First-principles data

formula & symmetry & method & result & experiment \\
\hline
As2Ga2Sr & P2/m & r2SCAN+rVV10 & density 5.20 g/cm³; energy above competing phases -23 meV/atom; cohesive energy 3.62 eV/atom & density = 5.175 g/cm³ (monoclinic, 200 K, X-ray density) \\
Cu2In2MgS5 & Cm & r2SCAN+rVV10 & density 4.23 g/cm³; energy above competing phases 29 meV/atom; cohesive energy 3.88 eV/atom & - \\
K4Na2O6Te & P21/c & r2SCAN+rVV10 & density 3.61 g/cm³; energy above competing phases -27 meV/atom; cohesive energy 3.62 eV/atom & - \\
MnNi8Sc3 & R3m & DFT-r2SCAN & density 6.99 g/cm³; energy above competing phases 0 meV/atom; cohesive energy 4.81 eV/atom; states at Fermi level 0.61 per eV per atom & - \\